DFT results

Compound  Symmetry  Case  Method  Lowering of the kink energy by relaxation [meV]  Number of missing neighbours per kink (within 3.25 Å, beyond the straight step's)
Ir  Fm$\bar{3}$m  kink in the step along [1-10] on the (110) surface, unreconstructed, from the vicinal (10 11 -2) surface with kinks 10.8 Å apart and terraces 10.1 Å wide  GGA-PBEsol  96  1